Task: estimate the r2SCAN molecular dynamics result for the recoil ejection of N from the surface of initially clean Mo(110) with 10.7 N atoms added per nm² (kick along the outward normal to the N atom, which has 3 N-Mo bonds to the surface and lies 0.33 Å below the highest atom, 0.84 nm² cell at 0 K, one trajectory after a recoil of 10.2 eV).
Answer: vertical rise Δz of N at 4.63 fs 0.54 Å, vertical rise Δz of N at 9.69 fs 1.07 Å, vertical rise Δz of N at 14.42 fs 1.51 Å, vertical rise Δz of N at 20.76 fs 2.02 Å, vertical rise Δz of N at 27.67 fs 2.50 Å and vertical rise Δz of N at 36.48 fs 3.01 Å